Simulation summary

| compound | space group | system | theory | remark | E_vac − E_F [eV] |
|---|---|---|---|---|---|
| Y3Cu2Zn4(110) slab | No. 12 | 7.9 Å thin film | r2SCAN | - | 3.6 |
| ordered LaIn0.5Ga0.5(110) slab | No. 123 | 10.7 Å thin film | HISS+SOC | - | 2.9 |
| La3FeAl3Si2(10-10) slab | No. 189 | 18.3 Å thin film | HISS | - | 3.0 |
| Ti2Co2Pd(100) slab | No. 127 | 10.1 Å thin film | HSE06 | - | 3.9 |
| RuRh2Pd(11-20) slab | No. 166 | 9.4 Å thin film | vdW-DF3-opt2 | - | 5.0 |
| SrTiSb2 | R-3m | (11-20) surface, 6.2 Å film | HSE06 | doubtful: this k-mesh is coarse for a metal | 3.6 |
| W5Mo | C2/m | (100) surface, 9.5 Å film | PBEsol | doubtful: this method may have relaxed the cell to another structure than the given one | 4.3 |
| TaCo3(0001) slab | No. 194 | 6.2 Å thin film | PBEsol | - | 5.0 |